Simulation summary

## the gas-phase reaction P(NMe2)3 + HF → PF(NMe2)2 + HNMe2
PBE0-D3(BJ) results
remark: not checked against measurements; the barrier from the reactants' complex may be much higher
one-step activation enthalpy at 298 K relative to the separated reactants: 62.7 kJ mol⁻¹
entropy change from separated reactants to the transition state of one step (298 K, 1 bar): -147 J/(mol K)

## gas-phase oxidative addition of SiH2Cl2 to RhH(CO)3 to form RhH(SiH2Cl)Cl(CO)3
r2SCAN-D4//ωB97X-D3(BJ) results
remark: the same calculation in ωB97M-V missed its lab check on activation energies
activation enthalpy at 298 K relative to the separated reactants on the singlet surface: 49.5 kJ mol⁻¹

## abstraction reaction AlH(CH3)2 + Cl → AlH(CH2)(CH3) + HCl in the gas phase
ωB97M-V//ωB97X-D3(BJ) results
remark: this method missed its lab check on activation energies; the saddle lies below the separated products
ΔH‡(298 K) relative to separated reactants on the doublet surface: -39.3 kJ mol⁻¹

## the gas-phase reaction Ni(dmap)2 + H2O → Ni(OH)(dmap) + Hdmap, dmap: 1-dimethylamino-2-propoxo
PBE0-D3(BJ) results
remark: not checked against measurements; the saddle lies below the separated products; a ground state's spin is unsure; the products need a change of spin; the barrier from the reactants' complex may be much higher
one-step activation enthalpy at 298 K relative to the separated reactants: 21.4 kJ mol⁻¹
entropy change from separated reactants to the transition state of one step (298 K, 1 bar): -150 J/(mol K)

## gas-phase reaction SiH3(NsBu2) → SiH2 + HNsBu2
CCSD(T)//PBE0-D3(BJ) results
remark: not checked against measurements
Δ‡H at 298 K (one step): 271.3 kJ mol⁻¹

## gas-phase reaction ZnMe(OiPr) → ZnHMe + Me2CO
CCSD(T)//PBE0-D3(BJ) results
remark: not checked against measurements
Δ‡H at 298 K (one step): 134.4 kJ mol⁻¹

## gas-phase reaction Zr(N(CH3)2)4 + Si(NH2)4 → Zr(NHSi(NH2)3)(N(CH3)2)3 + HN(CH3)2, second reactant: a molecular model of an amino group; surface modeled: silicon nitride
ωB97M-V//ωB97X-D3(BJ) results
remark: not checked against measurements; another of the model's groups binds in the highest saddle, which may lie too low
activation enthalpy at 298 K relative to the separated reactants on the singlet surface: -27.8 kJ mol⁻¹

## gas-phase abstraction Ir(EtCp)(chd) + OH → Ir(cyclo[C(CH2CH2)CHCHCHCH])(chd) + H2O, chd: 1,3-cyclohexadiene
ωB97M-V//ωB97X-D3(BJ) results
remark: this method missed its lab check on activation energies
ΔH‡(298 K) relative to separated reactants on the doublet surface: -7.5 kJ mol⁻¹

## gas-phase reaction SnCl3(OMe) → SnHCl3 + HCHO
ωB97M(2)//PBE0-D3(BJ) results
remark: not checked against measurements
Δ‡H at 298 K (one step): 234.1 kJ mol⁻¹

## gas-phase reaction PbEt2 → PbHEt + C2H4
ωB97M-V//PBE0-D3(BJ) results
remark: not checked against measurements; the saddle lies below the separated products
Δ‡H at 298 K (one step): 99.3 kJ mol⁻¹
Gibbs free energy of activation at 298 K and 1 bar (one step): 103 kJ mol⁻¹
Gibbs free energy of activation at 500 K and 1 bar (one step): 103 kJ mol⁻¹
Gibbs free energy of activation at 700 K and 1 bar (one step): 104 kJ mol⁻¹

## the gas-phase reaction MoMe6 + NH3 → MoMe5(NH2) + CH4
CCSD(T)//PBE0-D3(BJ) results
remark: not checked against measurements; the barrier from the reactants' complex may be much higher
one-step activation enthalpy at 298 K relative to the separated reactants: 76.6 kJ mol⁻¹

## gas-phase reaction GaH2F → GaH + HF
r2SCAN-D4//PBE0-D3(BJ) results
remark: not checked against measurements
Δ‡H at 298 K (one step): 216.6 kJ mol⁻¹

## gas-phase reaction Ru(acac)3 + H2 → RuH(acac)2 + Hacac, acac: acetylacetonato
r2SCAN-D4//PBE0-D3(BJ) results
remark: not checked against measurements; the saddle lies below the separated products; oxidative addition wasn't searched
one-step activation enthalpy at 298 K relative to the separated reactants: 101.5 kJ mol⁻¹

## the gas-phase reaction ScH3 + H2O → ScH2(OH) + H2
PBE0-D3(BJ) results
remark: not checked against measurements; the reactants first form a complex; the barrier from the reactants' complex may be much higher
one-step activation enthalpy at 298 K relative to the separated reactants: -113.2 kJ mol⁻¹
entropy change from separated reactants to the transition state of one step (298 K, 1 bar): -132 J/(mol K)

## the gas-phase oxidative addition Ir(EtCp) + H2O → IrH(EtCp)(OH)
PBE0-D3(BJ)//ωB97X-D3(BJ) results
remark: the same calculation in ωB97M-V missed its lab check on activation energies; strong spin-orbit coupling is left out
activation enthalpy at 298 K relative to the separated reactants on the singlet surface: -62.5 kJ mol⁻¹

## gas-phase reaction Be(OiPr)2 → BeH(OiPr) + Me2CO
ωB97M(2)//PBE0-D3(BJ) results
remark: not checked against measurements; the saddle lies below the separated products
Δ‡H at 298 K (one step): 160.2 kJ mol⁻¹